Relaxed structures from a DFT study of these cases:
- a Si dangling bond (backed by three O) with added F near the interface of SiO2 on Si(111)
- a Si dangling bond (backed by three O) near the interface of SiO2 on Si(111)

They can include metastable forms and reference structures, such as a clean host or a free molecule. Learned potentials proposed many of the starting structures, and made any amorphous part.

A periodic cell (FH6O85Si182, charge -1), relaxed in r2SCAN:
274
Lattice="11.5491 0 0 0 13.3358 0 -0.2515 0.7446 30.4363" pbc="T T T"
Si 9.539 3.634 0.534
Si 7.585 0.224 0.627
Si 11.422 0.296 0.676
Si 3.768 0.4 0.75
Si 1.955 3.457 0.713
Si 0.034 6.899 0.729
Si 3.746 6.927 0.725
Si 1.847 10.283 0.702
Si 5.607 10.345 0.667
Si 9.581 10.267 0.652
Si 5.671 3.609 0.797
Si 7.618 6.853 0.853
Si 7.586 9.172 1.333
Si 7.643 2.478 1.382
Si 11.454 2.519 1.423
Si 1.836 12.531 1.411
Si 9.521 12.484 1.449
Si 1.894 5.716 1.489
Si 9.613 5.808 1.484
Si 11.486 9.142 1.47
Si 3.751 9.157 1.491
Si 5.658 12.533 1.492
Si 5.654 5.822 1.575
Si 3.817 2.507 1.729
Si 7.613 9.164 3.738
Si 7.641 2.481 3.772
Si 11.468 2.501 3.803
Si 1.869 5.776 3.849
Si 9.586 5.806 3.837
Si 11.473 9.146 3.824
Si 3.77 9.156 3.842
Si 1.84 12.504 3.79
Si 5.68 12.504 3.846
Si 9.538 12.486 3.808
Si 5.679 5.824 3.906
Si 3.787 2.492 4.022
Si 1.82 1.368 4.646
Si 9.55 1.374 4.597
Si 7.637 4.702 4.597
Si 11.485 4.697 4.649
Si 1.847 8.021 4.601
Si 9.53 8.047 4.586
Si 5.706 8.064 4.62
Si 3.751 11.387 4.621
Si 7.612 11.369 4.59
Si 11.468 11.379 4.593
Si 5.738 1.373 4.663
Si 3.775 4.721 4.724
Si 1.831 1.363 7.007
Si 5.724 1.367 7.009
Si 9.55 1.372 6.962
Si 3.778 4.716 7.05
Si 7.637 4.71 6.958
Si 11.483 4.704 6.996
Si 1.852 8.032 6.959
Si 9.542 8.045 6.961
Si 5.709 8.058 6.98
Si 3.764 11.381 6.984
Si 7.626 11.366 6.957
Si 11.469 11.376 6.956
Si 1.833 10.254 7.75
Si 7.638 0.245 7.769
Si 11.452 0.249 7.783
Si 3.776 0.267 7.784
Si 1.846 3.59 7.791
Si 5.722 3.598 7.769
Si 9.548 3.594 7.754
Si 3.779 6.947 7.777
Si 7.621 6.932 7.77
Si 11.474 6.936 7.757
Si 5.697 10.277 7.769
Si 9.549 10.264 7.763
Si 11.451 0.247 10.144
Si 1.852 3.595 10.138
Si 5.729 3.599 10.114
Si 9.552 3.599 10.103
Si -0.061 6.936 10.12
Si 3.783 6.936 10.126
Si 7.623 6.935 10.14
Si 1.831 10.246 10.107
Si 5.704 10.273 10.129
Si 9.554 10.267 10.133
Si 7.631 13.581 10.123
Si 3.779 0.267 10.154
Si -0.088 2.484 10.894
Si 3.797 2.516 10.902
Si 7.644 2.467 10.894
Si 1.863 5.819 10.921
Si 5.691 5.809 10.924
Si 9.563 5.826 10.888
Si 3.766 9.16 10.889
Si 7.63 9.166 10.925
Si 1.837 12.462 10.891
Si 5.708 12.486 10.943
Si -0.088 9.143 10.951
Si 9.525 12.478 10.967
Si -0.079 2.488 13.238
Si 7.658 2.465 13.243
Si 9.583 5.827 13.236
Si 3.765 9.158 13.231
Si 1.83 12.446 13.238
Si 3.813 2.544 13.251
Si 1.88 5.818 13.287
Si 5.687 5.797 13.288
Si -0.098 9.131 13.331
Si 7.638 9.169 13.29
Si 5.71 12.486 13.313
Si 9.501 12.486 13.343
Si 1.883 1.37 13.866
Si 5.712 1.405 14.034
Si -0.053 4.705 14.038
Si 7.664 4.697 13.954
Si 5.695 8.046 13.971
Si 3.766 11.363 14.039
Si 9.57 1.391 14.116
Si 1.869 8.038 14.069
Si 9.51 8.006 14.133
Si 11.427 11.372 14.077
Si 3.767 4.729 14.21
Si 7.592 11.353 14.215
Si 1.921 1.345 16.152
Si 7.692 4.66 16.271
Si 5.692 8.047 16.291
Si 5.707 1.418 16.377
Si -0.016 4.721 16.388
Si 1.885 8.043 16.426
Si 3.741 11.352 16.387
Si 11.371 11.362 16.434
Si 9.6 1.421 16.503
Si 9.473 7.929 16.525
Si 7.563 11.331 16.648
Si 3.769 4.737 16.668
Si 1.765 10.284 17.108
Si 0.046 13.625 17.077
Si 3.794 13.59 17.058
Si 1.804 3.449 17.184
Si 5.802 3.644 17.187
Si 7.438 6.786 17.19
Si -0.038 6.937 17.187
Si 7.608 13.658 17.172
Si 9.621 3.688 17.259
Si 3.853 7.061 17.348
Si 9.507 10.131 17.323
Si 5.558 10.165 17.296
H 3.743 13.631 18.538
O 0.466 0.467 18.667
O 6.898 6.465 18.735
O 1.633 10.334 18.736
O 7.438 0.592 18.788
O 1.493 2.987 18.753
O 6.155 3.873 18.786
O 9.76 3.921 18.893
O 4.135 7.466 18.945
O 5.228 9.874 18.903
O 9.613 9.827 18.957
Si 0.169 6.854 19.522
Si 1.131 1.634 19.583
Si 6.559 5.168 19.699
H 1.219 5.878 19.89
Si 4.529 8.759 19.892
O 8.114 11.67 19.852
O 10.255 6.301 20.045
O 0.59 8.32 20.132
Si 8.018 13.254 20.127
Si 9.539 4.839 20.232
Si 1.598 9.601 20.171
O 2.446 1.052 20.3
Si 8.939 10.369 20.333
O 9.46 0.541 20.449
O 7.951 4.911 20.472
O 3.123 9.228 20.537
O 0.065 1.945 20.742
O 5.331 5.353 20.724
O 7.956 9.315 21.043
O 5.516 8.57 21.17
O 1.105 10.708 21.228
O 4.708 1.233 21.444
O 10.05 10.755 21.418
O 7.057 13.479 21.353
Si 10.591 0.954 21.514
O 10.169 4.198 21.547
Si 3.143 1.408 21.712
Si -0.135 11.331 22.04
O 11.353 12.944 21.982
Si 6.697 9.256 22.074
O 2.758 2.917 22.167
Si 6.022 0.887 22.312
Si 5.259 5.457 22.366
O 1.427 6.78 22.589
O 6.296 10.751 22.579
O 10.027 1.852 22.74
O 6.659 6.227 22.652
O 3.981 6.422 22.772
O 6.68 2.185 22.921
Si 10.464 3.42 22.924
O 2.626 13.739 22.884
H 0.603 7.08 22.979
O 0.472 3.476 23.235
O 5.226 4.095 23.166
O 5.619 13.148 23.445
Si 2.034 3.384 23.549
O 7.103 8.521 23.471
Si 2.605 6.317 23.617
O -0.006 10.843 23.562
Si 6.049 11.669 23.893
Si 7.052 6.981 24.011
O 2.495 4.795 24.117
Si 6.251 3.131 24.214
O 9.766 4.161 24.159
Si 2.236 0.695 24.438
O 7.207 4.41 24.613
O 2.304 2.279 24.695
O 8.492 6.511 24.653
O 0.708 13.589 24.676
O 4.82 11.106 24.777
O 2.301 10.855 24.942
O 7.355 11.752 24.86
H 9.825 13.036 24.893
Si 8.653 4.909 25.042
O 2.394 7.152 25.008
Si 0.717 10.572 24.973
O 5.815 6.755 25.065
F 7.239 2.138 25.203
O 4.971 2.876 25.261
O 0.576 9.011 25.311
O 3.248 13.238 25.416
Si 3.538 11.657 25.584
Si 11.079 13.04 25.639
Si 1.487 7.926 26.088
O 0.019 11.538 26.067
Si 7.556 11.938 26.455
O 9.038 4.699 26.611
Si 5.74 6.246 26.604
Si 5.06 3.219 26.819
O 8.956 11.227 26.872
O 7.561 13.463 26.94
O 5.783 4.676 26.964
O 0.368 7.107 26.962
O 10.918 13.956 26.952
O 7.054 6.953 27.198
O 2.485 8.582 27.19
O 6.379 11.171 27.232
O 3.769 11.394 27.17
O 4.377 6.773 27.279
O 3.61 3.311 27.537
O 5.853 2.095 27.678
O 10.892 3.166 27.758
O 10.656 9.346 27.817
Si 7.26 1.365 27.92
O 1.529 1.782 27.914
O 8.44 2.441 27.862
Si 9.377 3.735 27.862
Si -0.072 1.678 28.018
Si 3.766 8.05 28.024
Si 5.032 10.799 27.993
O 9.496 7.022 28.113
Si 10.933 7.757 28.078
O 4.896 9.195 28.093
Si 9.322 10.234 28.085
Si 7.989 7.58 28.306
O 8.088 9.194 28.275
Si 2.679 2.643 28.651
O 9.229 4.464 29.32
O 7.244 0.773 29.442
O 9.471 11.098 29.445
O 11.05 1.114 29.476
O 0.045 7.583 29.54
O 3.352 7.638 29.526
O 5.096 11.371 29.499
O 3.494 1.585 29.592
O 1.988 3.825 29.557
H 1.606 10.981 29.646
O 7.3 7.185 29.7
H 5.258 4.377 29.753

A periodic cell (FH6O85Si182, charge -1), relaxed in r2SCAN:
274
Lattice="11.5491 0 0 0 13.3358 0 -0.2515 0.7446 30.4363" pbc="T T T"
Si 9.537 3.67 0.41
Si 7.586 0.189 0.641
Si 9.589 10.32 0.644
Si 11.48 0.29 0.716
Si 1.946 3.46 0.712
Si 0.015 6.949 0.714
Si 3.754 6.978 0.702
Si 1.847 10.313 0.742
Si 5.593 10.372 0.697
Si 3.78 0.404 0.812
Si 5.661 3.62 0.808
Si 7.59 6.899 0.808
Si 7.656 2.482 1.302
Si 7.589 9.21 1.324
Si 11.428 2.541 1.378
Si 1.889 5.745 1.428
Si 9.588 5.827 1.416
Si 3.745 9.18 1.526
Si 11.477 9.176 1.486
Si 1.861 12.539 1.504
Si 9.545 12.515 1.472
Si 5.647 5.843 1.558
Si 5.664 12.542 1.55
Si 3.807 2.53 1.751
Si 7.642 2.49 3.717
Si 7.61 9.185 3.734
Si 11.456 2.513 3.767
Si 1.864 5.794 3.805
Si 9.568 5.824 3.783
Si 11.463 9.167 3.836
Si 9.543 12.502 3.826
Si 5.674 5.841 3.891
Si 3.765 9.169 3.869
Si 1.851 12.509 3.857
Si 5.679 12.512 3.89
Si 3.781 2.506 4.038
Si 9.542 1.396 4.587
Si 7.632 4.708 4.564
Si 11.473 4.714 4.605
Si 1.835 8.028 4.599
Si 5.707 8.076 4.621
Si 9.521 8.054 4.577
Si 7.618 11.38 4.607
Si 11.464 11.391 4.622
Si 1.805 1.391 4.652
Si 5.744 1.394 4.659
Si 3.763 4.742 4.709
Si 3.757 11.39 4.666
Si 7.628 4.713 6.934
Si 1.817 1.375 7.009
Si 5.721 1.378 7.006
Si 9.541 1.383 6.955
Si 3.765 4.726 7.039
Si 11.471 4.713 6.964
Si 1.841 8.032 6.958
Si 9.531 8.046 6.955
Si 5.704 8.061 6.982
Si 3.761 11.38 7.017
Si 7.623 11.369 6.97
Si 11.459 11.379 6.978
Si 9.54 3.605 7.743
Si 3.767 0.278 7.78
Si 7.633 0.252 7.769
Si 11.44 0.257 7.787
Si 1.83 3.602 7.784
Si 5.711 3.609 7.757
Si 7.614 6.929 7.765
Si 11.461 6.935 7.751
Si 3.77 6.952 7.778
Si 1.823 10.251 7.76
Si 5.697 10.275 7.785
Si 9.54 10.261 7.773
Si 3.765 0.268 10.149
Si 1.834 3.595 10.135
Si 5.715 3.6 10.103
Si 9.539 3.603 10.098
Si -0.075 6.928 10.116
Si 3.77 6.931 10.129
Si 7.612 6.927 10.136
Si 1.817 10.237 10.114
Si 5.696 10.265 10.142
Si 9.543 10.259 10.142
Si 7.622 13.579 10.122
Si 11.438 13.582 10.147
Si 3.784 2.515 10.895
Si 7.629 2.468 10.885
Si 11.442 2.482 10.897
Si 1.849 5.813 10.924
Si 5.68 5.804 10.926
Si 9.55 5.825 10.896
Si 3.754 9.153 10.894
Si 7.621 9.153 10.932
Si 1.826 12.456 10.888
Si 5.694 12.485 10.935
Si 11.447 9.13 10.954
Si 9.514 12.473 10.969
Si -0.107 2.475 13.243
Si 3.797 2.532 13.246
Si 7.637 2.458 13.233
Si 9.566 5.825 13.248
Si 3.748 9.142 13.235
Si 1.819 12.43 13.236
Si 1.862 5.802 13.291
Si 5.674 5.783 13.292
Si 7.626 9.148 13.297
Si 11.436 9.111 13.332
Si 5.69 12.48 13.301
Si 9.488 12.474 13.346
Si 1.865 1.358 13.85
Si 5.697 1.393 14.035
Si -0.075 4.691 14.044
Si 7.652 4.684 13.961
Si 5.677 8.031 13.974
Si 3.758 11.347 14.041
Si 9.534 1.38 14.123
Si 1.852 8.018 14.075
Si 11.416 11.349 14.071
Si 3.752 4.713 14.21
Si 9.498 8.001 14.166
Si 7.568 11.34 14.188
Si 1.889 1.318 16.133
Si 7.686 4.64 16.281
Si 5.671 8.018 16.293
Si 5.684 1.395 16.381
Si -0.045 4.695 16.395
Si 1.867 8.014 16.432
Si 3.733 11.325 16.392
Si 11.356 11.325 16.427
Si 9.539 1.395 16.516
Si 9.461 7.934 16.574
Si 7.516 11.306 16.605
Si 3.75 4.708 16.669
Si -0.009 13.593 17.016
Si 3.764 13.568 17.047
Si 1.763 10.256 17.108
Si 1.779 3.419 17.169
Si 5.789 3.62 17.182
Si 7.43 6.772 17.187
Si -0.052 6.905 17.211
Si 7.557 13.603 17.205
Si 9.603 3.659 17.297
Si 5.541 10.122 17.32
Si 9.458 10.166 17.328
Si 3.836 7.028 17.353
H 3.724 13.614 18.526
O 0.374 13.761 18.61
O 1.453 2.944 18.733
O 6.884 6.451 18.736
O 1.722 10.288 18.741
O 6.158 3.841 18.786
O 7.338 13.755 18.832
O 9.748 3.883 18.937
O 5.27 9.804 18.939
O 4.124 7.419 18.956
O 9.491 10.046 18.98
Si 1.04 1.584 19.52
Si 0.178 6.814 19.544
Si 6.559 5.146 19.676
H 1.235 5.848 19.929
Si 4.568 8.682 19.92
O 10.276 6.25 20.094
O 0.614 8.296 20.106
O 2.331 0.918 20.213
Si 1.649 9.558 20.174
Si 7.927 13.235 20.232
Si 9.537 4.799 20.283
O 7.826 11.621 20.281
Si 8.855 10.373 20.433
O 9.465 13.674 20.353
O 7.935 4.899 20.479
O 3.172 9.179 20.583
O -0.037 1.909 20.666
O 5.287 5.34 20.673
O 8.054 9.12 21.056
O 5.585 8.395 21.178
O 1.109 10.674 21.198
O 4.631 1.171 21.305
O 7.151 0.59 21.448
Si 10.533 0.874 21.436
O 10.035 10.744 21.45
Si 3.052 1.34 21.582
O 10.127 4.171 21.632
O 2.641 2.869 21.946
O -0.171 12.931 21.95
Si -0.122 11.317 22.009
Si 6.836 8.925 22.115
Si 5.789 0.639 22.288
Si 5.139 5.391 22.29
O 9.838 1.744 22.613
O 1.491 7.173 22.626
O 6.628 5.792 22.731
O 3.967 6.401 22.799
O 2.608 13.714 22.811
Si 10.383 3.256 22.944
O 6.521 10.316 22.851
O 5.439 12.542 22.891
O 4.899 3.936 22.978
H 0.808 7.683 23.069
O 0.398 3.065 23.212
Si 1.959 3.317 23.362
O 7.305 8.039 23.401
O 0.038 10.853 23.529
O 5.912 1.581 23.574
Si 2.534 6.385 23.589
O 2.193 4.831 23.767
Si 6.065 11.446 23.887
Si 5.762 3.09 24.049
F 7.235 3.647 24.044
Si 7.107 6.566 24.054
O 9.795 3.916 24.258
Si 2.371 0.728 24.388
O 2.549 2.333 24.515
O 8.417 6.009 24.8
O 7.266 11.995 24.845
H 9.982 13.128 24.845
O 0.877 13.656 24.792
Si 0.781 10.586 24.925
O 2.346 10.956 24.898
O 4.878 10.974 24.87
O 5.832 6.399 25.066
O 2.393 7.015 25.087
O 0.704 9.004 25.182
O 3.479 13.278 25.266
O 5.138 3.148 25.503
Si 9.14 4.707 25.514
Si 3.605 11.688 25.571
Si 11.192 13.058 25.661
O 0.056 11.517 26.021
Si 1.521 7.943 26.094
Si 7.555 12.18 26.446
O 8.308 3.667 26.477
O 10.121 5.058 26.741
Si 5.796 6.329 26.686
O 8.926 11.397 26.844
O 7.685 13.727 26.864
O 0.363 7.255 26.991
O 11.005 13.867 27.023
Si 5.26 3.381 27.092
O 7.053 7.248 27.077
O 2.533 8.678 27.128
O 4.411 6.908 27.244
O 3.751 11.523 27.177
O 5.901 4.85 27.297
O 6.359 11.505 27.285
O 3.763 3.335 27.69
O 10.611 9.481 27.747
O 6.103 2.244 27.825
Si 9.47 3.76 27.782
O 1.644 1.768 27.86
O 10.969 3.05 27.851
Si 3.823 8.199 27.985
O 4.958 9.345 27.97
Si 5.038 10.959 27.997
Si 7.471 1.426 28.11
Si 0.037 1.607 28.069
Si 10.893 7.896 28.072
Si 9.306 10.398 28.058
O 9.431 7.228 28.165
Si 7.934 7.795 28.286
O 8.033 9.408 28.276
O 8.712 2.346 28.469
Si 2.735 2.618 28.69
O 9.291 4.627 29.229
O 9.502 11.218 29.44
O -0.232 0.953 29.527
O 0.025 7.752 29.527
O 3.426 7.817 29.496
O 5.034 11.41 29.538
O 7.186 13.902 29.478
O 3.514 1.544 29.644
O 2.002 3.786 29.574
O 7.176 7.346 29.629
H 1.615 11.04 29.686
H 5.189 4.409 29.776

A periodic cell (FH6O85Si182, charge -1), relaxed in r2SCAN:
274
Lattice="11.5491 0 0 0 13.3358 0 -0.2515 0.7446 30.4363" pbc="T T T"
Si 9.559 3.609 0.531
Si 7.612 0.191 0.64
Si 1.954 3.443 0.749
Si 0.024 6.888 0.719
Si 3.741 6.929 0.728
Si 1.851 10.276 0.714
Si 5.604 10.331 0.677
Si 9.585 10.266 0.661
Si 11.447 0.293 0.752
Si 3.785 0.386 0.79
Si 5.672 3.593 0.813
Si 7.614 6.84 0.839
Si 7.589 9.16 1.33
Si 7.652 2.458 1.369
Si 11.459 2.515 1.476
Si 1.889 5.711 1.485
Si 9.607 5.791 1.472
Si 11.488 9.131 1.469
Si 3.75 9.15 1.51
Si 1.856 12.514 1.451
Si 5.676 12.516 1.507
Si 9.54 12.469 1.489
Si 5.651 5.813 1.571
Si 3.822 2.497 1.759
Si 7.614 9.153 3.737
Si 7.648 2.466 3.767
Si 11.471 2.499 3.841
Si 1.869 5.77 3.848
Si 9.584 5.795 3.829
Si 11.475 9.135 3.824
Si 1.852 12.49 3.82
Si 9.543 12.473 3.838
Si 5.68 5.815 3.903
Si 3.772 9.147 3.857
Si 5.691 12.492 3.859
Si 3.793 2.483 4.046
Si 9.551 1.365 4.613
Si 7.638 4.69 4.59
Si 1.847 8.012 4.607
Si 9.531 8.035 4.583
Si 5.71 8.053 4.624
Si 3.762 11.375 4.639
Si 7.617 11.353 4.605
Si 11.475 11.364 4.608
Si 1.825 1.357 4.665
Si 5.746 1.362 4.67
Si 3.775 4.715 4.728
Si 11.485 4.698 4.66
Si 1.834 1.352 7.02
Si 5.73 1.356 7.015
Si 9.55 1.363 6.974
Si 7.639 4.699 6.954
Si 11.484 4.701 7.004
Si 1.853 8.022 6.963
Si 5.712 8.046 6.982
Si 9.543 8.034 6.96
Si 3.771 11.369 6.998
Si 7.628 11.353 6.968
Si 11.472 11.362 6.967
Si 3.78 4.707 7.054
Si 7.642 0.232 7.777
Si 11.453 0.237 7.789
Si 3.78 0.256 7.79
Si 1.846 3.581 7.794
Si 5.726 3.589 7.769
Si 9.549 3.587 7.758
Si 3.781 6.937 7.778
Si 7.625 6.92 7.768
Si 11.474 6.93 7.764
Si 1.837 10.242 7.755
Si 5.702 10.262 7.778
Si 9.551 10.251 7.769
Si 1.851 3.582 10.139
Si 5.735 3.588 10.113
Si 9.552 3.592 10.107
Si -0.061 6.928 10.123
Si 3.783 6.925 10.124
Si 7.625 6.924 10.137
Si 1.832 10.233 10.11
Si 5.707 10.26 10.135
Si 9.555 10.256 10.137
Si 7.635 13.569 10.128
Si 11.451 13.571 10.148
Si 3.781 0.256 10.156
Si 3.802 2.506 10.895
Si 7.648 2.456 10.899
Si 11.458 2.472 10.897
Si 1.863 5.806 10.915
Si 5.694 5.799 10.918
Si 9.563 5.818 10.892
Si 3.768 9.147 10.888
Si 7.633 9.152 10.927
Si 1.838 12.45 10.89
Si 5.71 12.475 10.941
Si -0.089 9.133 10.954
Si 9.527 12.466 10.973
Si -0.085 2.473 13.24
Si 3.818 2.533 13.241
Si 7.666 2.451 13.248
Si 9.581 5.822 13.239
Si 3.765 9.143 13.226
Si 1.83 12.432 13.235
Si 1.878 5.802 13.276
Si 5.689 5.787 13.279
Si -0.101 9.122 13.332
Si 7.638 9.157 13.291
Si 5.71 12.477 13.306
Si 9.502 12.475 13.349
Si 1.886 1.36 13.845
Si 7.662 4.686 13.948
Si 5.715 1.394 14.03
Si -0.056 4.692 14.032
Si 5.694 8.034 13.967
Si 3.77 11.35 14.027
Si 9.572 1.373 14.141
Si 1.866 8.02 14.052
Si 9.509 8.001 14.144
Si 11.428 11.36 14.082
Si 3.769 4.718 14.194
Si 7.587 11.343 14.206
Si 1.925 1.337 16.126
Si 7.69 4.649 16.262
Si 5.688 8.031 16.286
Si 5.708 1.405 16.371
Si -0.023 4.708 16.379
Si 1.879 8.02 16.401
Si 3.74 11.337 16.37
Si 11.368 11.349 16.441
Si 9.604 1.394 16.54
Si 9.471 7.933 16.54
Si 3.771 4.724 16.643
Si 7.54 11.322 16.632
Si 3.792 13.575 17.037
Si 1.77 10.259 17.078
Si 0.075 13.607 17.081
Si 1.81 3.444 17.153
Si 5.799 3.632 17.174
Si 7.441 6.777 17.183
Si -0.04 6.922 17.181
Si 7.594 13.636 17.19
Si 9.614 3.672 17.251
Si 3.842 7.042 17.325
Si 5.544 10.144 17.299
Si 9.48 10.148 17.327
H 3.74 13.609 18.517
O 0.593 13.765 18.645
O 1.52 2.99 18.725
O 6.899 6.455 18.731
O 1.697 10.275 18.705
O 7.371 0.526 18.808
O 6.146 3.861 18.779
O 9.724 3.92 18.882
O 4.108 7.434 18.929
O 5.215 9.839 18.907
O 9.531 9.92 18.969
Si 0.147 6.838 19.517
Si 1.21 1.627 19.558
Si 6.556 5.157 19.68
H 1.176 5.848 19.907
Si 4.512 8.716 19.883
O 10.215 6.307 20.016
O 0.579 8.306 20.112
O 7.935 11.653 20.053
Si 9.526 4.835 20.224
Si 1.602 9.578 20.152
Si 8.011 13.262 20.155
O 2.561 1.123 20.274
O 9.537 13.751 20.277
Si 8.877 10.378 20.383
O 7.929 4.894 20.487
O 3.119 9.184 20.557
O 0.104 1.906 20.685
O 5.298 5.352 20.689
O 5.518 8.464 21.145
O 7.967 9.234 21.065
O 1.081 10.715 21.149
Si 10.6 0.903 21.399
O 10.023 10.761 21.421
O 7.22 13.779 21.428
O 4.8 1.423 21.526
O 10.201 4.2 21.514
Si 3.2 1.487 21.711
O -0.18 12.932 21.939
Si -0.136 11.318 22.018
Si 6.689 9.152 22.063
O 2.734 2.978 22.153
Si 5.165 5.495 22.304
Si 6.036 0.873 22.402
O 9.903 1.821 22.531
O 1.346 6.818 22.582
O 6.266 10.619 22.59
O 6.611 6.096 22.689
O 3.901 6.415 22.762
O 2.706 13.779 22.84
Si 10.415 3.333 22.866
H 0.611 7.313 22.951
O 5.113 4.091 23.101
O 0.412 3.351 23.221
O 5.545 12.971 23.282
O 6.605 1.993 23.4
Si 1.966 3.364 23.544
O 7.073 8.404 23.467
O 0.032 10.778 23.497
Si 2.505 6.339 23.616
Si 5.994 11.556 23.883
Si 6.995 6.889 24.031
O 9.671 4.102 24.053
O 2.381 4.808 24.089
Si 5.995 3.258 24.169
Si 2.276 0.673 24.406
O 0.814 13.454 24.622
O 2.345 2.272 24.668
O 8.386 6.339 24.67
O 7.22 4.052 24.827
O 4.78 11.024 24.796
O 7.293 11.733 24.842
H 9.746 12.87 24.857
O 2.335 7.191 24.992
Si 0.638 10.685 24.994
O 2.253 10.895 24.979
Si 8.643 4.764 25.065
O 5.759 6.607 25.064
F 10.569 1.613 25.194
O 0.533 9.095 25.34
O 5.025 2.838 25.388
O 3.36 13.255 25.352
Si 10.97 13.325 25.546
Si 3.512 11.662 25.588
O -0.118 11.655 25.977
Si 1.438 7.999 26.077
Si 7.527 11.968 26.428
O 9.118 4.631 26.606
Si 5.712 6.264 26.653
O 7.493 13.535 26.829
O 0.34 7.146 26.949
O 8.898 11.26 26.892
Si 5.081 3.243 26.95
O 5.789 4.704 27.058
O 7.012 7.05 27.165
O 2.462 8.611 27.185
O 3.743 11.434 27.184
O 10.995 13.711 27.167
O 4.34 6.793 27.29
O 6.348 11.248 27.25
O 3.62 3.317 27.611
O 5.901 2.117 27.757
O 8.457 2.414 27.837
O 10.944 3.075 27.781
O 10.629 9.375 27.835
Si 9.454 3.667 27.866
Si 7.293 1.333 27.956
O 1.569 1.727 27.955
Si 3.738 8.089 28.021
Si 5.005 10.832 27.994
Si -0.038 1.572 28.059
O 9.459 7.046 28.074
Si 10.9 7.782 28.065
O 4.883 9.222 28.06
Si 9.308 10.283 28.093
Si 7.966 7.626 28.298
O 8.073 9.236 28.314
Si 2.674 2.614 28.702
O 9.283 4.418 29.314
O 7.312 14.03 29.446
O 0.005 7.575 29.528
O 3.341 7.684 29.529
O 9.466 11.136 29.46
O 5.067 11.365 29.516
O 11.093 1.151 29.573
O 3.529 1.581 29.636
O 1.975 3.795 29.598
O 7.28 7.181 29.681
H 1.619 10.99 29.658
H 5.239 4.358 29.771
